Q: What does HISS give for N on O's site near the interface of amorphous SiO2 on amorphous InGaZnO4 (1.3 Å into the amorphous InGaZnO4 from interface 1) (remark: one site in one model; one charge is only metastable; the glass itself may hold the carrier; includes a wider rearrangement of the stack; a lower state of another sort isn't counted; an unsure charge correction; its depth differs with its charge; the same calculation in HSE06 missed its lab check)?
A: The +6/+5 trap level above the valence band edge of amorphous InGaZnO4 is -0.12 eV.